DFT results

initially bare amorphous HfO2, with O replaced by 2 F at 0.8 per nm², recoil ejection of F from the surface, kick along the outward normal to the F atom, which has 2 F-Hf bonds to the surface and lies 0.57 Å below the highest atom, 1.19 nm² cell at 0 K
functional: r2SCAN molecular dynamics
remark: not checked against measurements; the fragment may still share charge with the slab where its flight was stopped; a learned potential made the glass; from the kinematics of one elastic head-on hit from behind, so not a sputtering threshold
kinematic minimum of the He ion energy for producing the threshold recoil: 15.8 eV
kinematic minimum of the Ne ion energy for producing the threshold recoil: 9.09 eV
kinematic minimum of the Ar ion energy for producing the threshold recoil: 10.4 eV
kinematic minimum of the Kr ion energy for producing the threshold recoil: 15.1 eV
kinematic minimum of the Xe ion energy for producing the threshold recoil: 20.6 eV
knock-on threshold (incident electron energy): 73.4 keV